First-principles data

## CuCdInS3 [No. 8]
GGA-PBEsol results
remark: without LO-TO splitting
highest optical phonon frequency at Γ: 325 1/cm

## CsSrH2F [No. 123], at 1.5 GPa
GGA-PBEsol results
remark: without LO-TO splitting
highest optical phonon frequency at Γ: 1155 1/cm

## PtS [P42/m], +0.75% biaxial strain in the (001) plane
GGA-PBEsol results
remark: without LO-TO splitting
highest optical phonon frequency at Γ: 446 1/cm

## ordered PtIn0.5Ga0.5 [No. 123]
HSE results
remark: without LO-TO splitting
highest optical phonon frequency at Γ: 183 1/cm

## BaGeAs2O8 [No. 12], -1% biaxial strain in the (001) plane
GGA-PBEsol results
remark: without LO-TO splitting
highest optical phonon frequency at Γ: 902 1/cm

## Pt2Pd2Mg [No. 71]
GGA-PBEsol results
remark: without LO-TO splitting
highest optical phonon frequency at Γ: 286 1/cm

## TaNi4 [No. 87]
HSE results
remark: without LO-TO splitting
highest optical phonon frequency at Γ: 245 1/cm

## Ta2NbAsSb2 [No. 38]
PET-OMAD-S (machine-learned potential) results
remark: without LO-TO splitting
highest optical phonon frequency at Γ: 257 1/cm

## Pb2CuO4 [No. 139]
r²SCAN results
remark: without LO-TO splitting
highest optical phonon frequency at Γ: 581 1/cm

## SrCaNCl [No. 166]
PET-OMAD-S+D3(BJ) (machine-learned potential) results
remark: without LO-TO splitting
highest optical phonon frequency at Γ: 507 1/cm

## Ag2ZnSnS4 [Pc]
HSE results
remark: without LO-TO splitting
highest optical phonon frequency at Γ: 359 1/cm

## IrGa [No. 194]
GGA-PBEsol results
remark: without LO-TO splitting
highest optical phonon frequency at Γ: 224 1/cm

## CdHgS2 [P-4m2], at 8 GPa
HSE results
remark: without LO-TO splitting
highest optical phonon frequency at Γ: 326 1/cm

## Y2RuNiZn [No. 44]
r²SCAN results
remark: without LO-TO splitting
highest optical phonon frequency at Γ: 198 1/cm

## CaBi2 [No. 63]
GGA-PBEsol results
remark: without LO-TO splitting
highest optical phonon frequency at Γ: 173 1/cm

## Ti3Ta3C4Si2 [P3m1]
PET-OMAD-S (machine-learned potential) results
remark: without LO-TO splitting
highest optical phonon frequency at Γ: 669 1/cm

## PtSSe [No. 156], at 2 GPa
r2SCAN+D3(BJ) results
remark: without LO-TO splitting
highest optical phonon frequency at Γ: 332 1/cm

## paramontroseite VO2, +5.4% shear strain between [001] and [100]
PET-OMat-S (machine-learned potential) results
remark: doubtful: it relaxed to a cell whose proportions differ from the given one's by over 8%; without LO-TO splitting
highest optical phonon frequency at Γ: 782 1/cm
experimental value: unstrained VO2 (low-temperature phase, P21/c): highest zone-centre phonon = 710 cm⁻¹ (infrared-active, E perpendicular to a_m, infrared spectroscopy)

## In2Ga6Se7S [P3m1], +1% biaxial strain in the (0001) plane, other dimensions held
rVV10 results
remark: without LO-TO splitting
highest optical phonon frequency at Γ: 285 1/cm

## ordered CsCd0.5Hg0.5Sb [No. 187]
PET-MAD-S 1.6 (machine-learned potential) results
remark: without LO-TO splitting
highest optical phonon frequency at Γ: 157 1/cm

## VWSe3Te [No. 156], on the lattice of TaWSe3Te
r2SCAN+D3(BJ) results
remark: without LO-TO splitting
highest optical phonon frequency at Γ: 339 1/cm

## PdSe2Br6 [No. 2], at 4 GPa
optB88-vdW results
remark: doubtful: it relaxed to a cell whose proportions differ from the given one's by over 8%; without LO-TO splitting
highest optical phonon frequency at Γ: 263 1/cm

## half-Heusler ZrRhSb
PET-OMAD-S (machine-learned potential) results
remark: without LO-TO splitting
highest optical phonon frequency at Γ: 200 1/cm

## ZrTiWSi6 [No. 3]
PET-OMAD-S (machine-learned potential) results
remark: without LO-TO splitting
highest optical phonon frequency at Γ: 391 1/cm